{"compound": "HfLuGe4", "space_group": "Pm", "method": "DFT (LDA)", "density of states N(E) averaged over approximately E_F ± 0.2 eV [states/eV per atom]": 0.284}
{"compound": "ordered Ti0.5Zr1.5Ga", "space_group": "Fmm2", "method": "DFT-r2SCAN", "electron-phonon coupling constant λ": 0.489, "electron mean free path (EMFP) at 300 K [nm]": 3.049}